Calculated properties

Task: estimate the DFT (PBEsol) result for a sheet of FeSe (remark: doubtful).
Answer: E_form -0.3 eV atom⁻¹

Task: estimate the DFT (PBEsol) result for PdCo [P3m1].
Answer: DOS within ~0.4 eV of EF 1.069 states/eV per atom, spin polarisation near the Fermi level -60.55 % and largest local spin magnetic moment μ_spin 1.947 μ_B
In the lab, PdCo (phase not stated) shows an ordered moment of 1.97 μB (for Co, neutron diffraction).

Task: estimate the rev-vdW-DF2 result for ordered Hf0.5Zr0.5Cl4 [P2] ((001) biaxial strain, ε = -1.5%).
Answer: hole effective mass mh* harmonically averaged over directions 2.578 m0, energy difference ΔE with respect to the unstrained lattice 1.682 meV/atom and average in-plane normal stress (+ tensile, − compressive) -0.667 GPa

Task: estimate the DFT (LDA) result for CuIn2GeO6 [P-6m2] ((11-20) biaxial strain, ε = -1.5%).
Answer: theoretical band gap 0.0 eV